compound & space group & method & density [g/cm³] & energy above competing phases [meV/atom] & cohesive energy [eV/atom] & measured \\
\hline
rock-salt LaAs & Fm-3m & DFT (r2SCAN) & 5.96 & -270 & 5.24 & cohesive energy 1039 kJ/mol (heats of formation) \\